Calculations on the reaction H2(g) + Cl* → H* + HCl(g) (exchange with a surface group; the molecule's H atom bonds to the surface group's Cl atom, and the rest of the molecule stays on the surface) at a surface Ga atom on otherwise clean 2×2-reconstructed GaAs(111)A (H adsorbed on a neighbouring As atom, 1.66 nm² slab cell) with RPBE//r2SCAN+rVV10 (remark: not checked against measurements) yield a precursor-state adsorption energy before reaction (negative = bound) of 0.03 eV, a net reaction energy including product desorption, from separated reactants to separated products of 1.02 eV, an energy change from separated reactants to products still adsorbed on the surface of 1.00 eV and an E$_{des}$ of the gaseous product of 0.03 eV. Calculations on the etch step *InCl + Cl2(g) → *InCl-Cl + Cl (on 1 As), where Cl is shared with In (Cl2 splitting its Cl-Cl bond; once the site has reacted with 1 Cl2) on clean InAs(110) surface (cell area 1.57 nm²) with HSE06-D3(BJ)//r2SCAN+rVV10 (remark: not checked against measurements) yield an adsorption energy of the unreacted molecule (negative = exothermic) of -0.42 eV and a reaction energy relative to the separated reactants of -2.30 eV. Calculations on the reaction Ge2H6(g) → GeH3* + GeH3* (dissociative adsorption) at the two atoms of one dimer (bare Si and bare Si) on otherwise H-covered Si0.25Ge0.75(001)-2×1, strained to the lattice of Si (−3.0%) (2.36 nm² cell) with HSE06-D3(BJ)//r2SCAN+rVV10 with a ωB97M-V cluster correction (remark: not checked against measurements; one random arrangement of the alloy) yield a precursor-state adsorption energy before reaction (negative = bound) of -0.67 eV and a reaction energy from separated reactants to product of -2.77 eV. Calculations on the reaction CCl4(g) → CCl3* + Cl* (dissociative adsorption; CCl3 goes to the P atom and Cl to the In atom) at two bonded surface atoms (bare In and bare P) on clean InP(111)A-2×2 (1.80 nm² cell) with RPBE//r2SCAN+rVV10 (remark: not checked against measurements) yield a precursor-state adsorption energy before reaction (negative = bound) of 0.22 eV and a reaction energy from separated reactants to product of 0.01 eV. With rev-vdW-DF2//r2SCAN+rVV10, we obtain for the reaction O-Zr(NMe2)3* + H2O → O-Zr(NMe2)2(OH)* + HNMe2 (co-reactant's ligand exchange; following O-H* + Zr(NMe2)4 → O-Zr(NMe2)3* + HNMe2; the grafted Zr is bonded to two O and one OH of the surface) on amorphous Ta$_2$O$_5$ surface with an OH density of 4.7 nm⁻² (surface supercell of 1.27 nm²) (remark: not checked against measurements; one patch of a glass that a learned potential made; the reference surface relaxed to a lower form; the starting fragment isn't quite the equation's) a precursor-state adsorption energy before reaction (negative = bound) of -0.73 eV and a reaction energy at the most stable site found, from separated reactants to separated products of -0.69 eV. With HSE06-D3(BJ)//r2SCAN+rVV10, we obtain for the reaction O-H* + SiH3Me → O-SiH2Me* + H2 (first ligand exchange) on monoclinic HfO$_2$(-111) hydroxylated to 2.3 terminal OH/nm² and 2.3 bridging OH/nm² (simulation cell of area 1.31 nm²) (remark: not checked against measurements) an energy of adsorption of the unreacted species (exothermic taken as negative) of -0.70 eV, a reaction energy after byproduct desorption, relative to the separated reactants of -1.08 eV, a reaction energy from separated reactants to separated products at the most favorable site found of -1.49 eV, a relative energy of the adsorbed product state before desorption (separated reactants = 0) of -1.30 eV and a desorption energy E$_{des}$ of the gaseous product of 0.22 eV. With RPBE//r2SCAN+rVV10, we obtain for the etch step (*O)2SiF2 + HCl(g) → (*O)SiClF2 + *OH (HCl breaking the Si-O back bond; once the site has reacted with 2 HF) on bare α-quartz SiO2(0001), closed by siloxane bridges (1.44 nm² cell) (remark: not checked against measurements) an adsorption energy of the pre-reaction complex (negative if exothermic) of 0.07 eV, a product energy relative to the separated reactants of 0.47 eV and a reaction energy ΔE at the best site identified (product minus isolated reactants) of 0.09 eV. With r2SCAN+rVV10, we obtain for the etch step Br2(g) → 2 Br (near the surface, with no covalent bond to it), with none of the surface's bonds parted (the first reaction of Br2 near the Si-Si back bond of (*Si)3SiCl) on Si(111) capped by a monolayer of Cl, one on each topmost Si (cell area 1.15 nm²) (remark: not checked against measurements) an adsorption energy of the unreacted molecule (negative = exothermic) of -0.20 eV.